First-principles data

When Cu3HgZn2GaSiTe8 (P222, orthorhombic) is calculated with perturbation theory (r²SCAN), the optical dielectric constant (AMSET input) is 11.2.

When Hg2CdZnTe4 (I-42m, tetragonal) (temperature: 600, bands: hse06, carriers: holes, doping: 19) is calculated with perturbation theory (r²SCAN), the optical dielectric constant (AMSET input) is 10.6.

When K2InGaSn4 (P2_12_12_1, orthorhombic) is calculated with perturbation theory (r²SCAN), the optical dielectric constant (AMSET input) is 19.6.

We ran perturbation theory (r²SCAN) on BN (P6_3/mmc, hexagonal) (temperature: 300, bands: hse06, carriers: holes, doping: 19) and found that its optical dielectric constant (AMSET input) is 3.7.

We ran perturbation theory (r²SCAN) on Mg3MoO6 (R3, rhombohedral) and found that its optical dielectric constant (AMSET input) is 4.3.

We ran perturbation theory (r²SCAN) on Se2S (P2/c, monoclinic) (temperature: 600, bands: hse06, carriers: holes, doping: 19) and found that its optical dielectric constant (AMSET input) is 7.8.

When BaZn2As2 (P-3m1) (temperature: 600, bands: hse06, carriers: electrons, doping: 19) is calculated with perturbation theory (r²SCAN), the optical dielectric constant (AMSET input) is 11.8.

When Cu2ZnTiTe4 (P3_1, trigonal) (temperature: 900, bands: hse06, carriers: holes, doping: 19) is calculated with perturbation theory (r²SCAN), the optical dielectric constant (AMSET input) is 8.4.

When PbSn2GeTe4 (Cm, monoclinic) (temperature: 600, bands: hse06, carriers: holes, doping: 19) is calculated with perturbation theory (r²SCAN), the optical dielectric constant (AMSET input) is 34.4.

When Rb2GaAlSn4 (P21) is calculated with perturbation theory (r²SCAN), the optical dielectric constant (AMSET input) is 19.6.

When MoTe2 (R-3m, rhombohedral) (temperature: 600, bands: hse06, carriers: electrons, doping: 19) is calculated with perturbation theory (r²SCAN), the optical dielectric constant (AMSET input) is 15.2.

When YBiTe3 (R-3m, rhombohedral) (temperature: 600, bands: hse06, carriers: holes, doping: 19) is calculated with perturbation theory (r²SCAN), the optical dielectric constant (AMSET input) is 13.8.

When BaMg2Bi2 (Pnma, orthorhombic) (temperature: 600, bands: hse06, carriers: electrons, doping: 19) is calculated with perturbation theory (r²SCAN), the optical dielectric constant (AMSET input) is 11.5.

We ran perturbation theory (r²SCAN) on kesterite-type Cu2ZnSiTe4 (temperature: 900, bands: hse06, carriers: holes, doping: 19) and found that its optical dielectric constant (AMSET input) is 11.0.

We ran perturbation theory (r²SCAN) on orthorhombic BeSiN2 (Pna21) (temperature: 300, bands: hse06, carriers: holes, doping: 19) and found that its optical dielectric constant (AMSET input) is 4.3.

We ran perturbation theory (r²SCAN) on argutite (GeO2) (temperature: 300, bands: hse06, carriers: electrons, doping: 19) and found that its optical dielectric constant (AMSET input) is 4.0.

We ran perturbation theory (r²SCAN) on CuHgCdInTe4 (I-4, tetragonal) (temperature: 600, bands: hse06, carriers: holes, doping: 19) and found that its optical dielectric constant (AMSET input) is 11.7.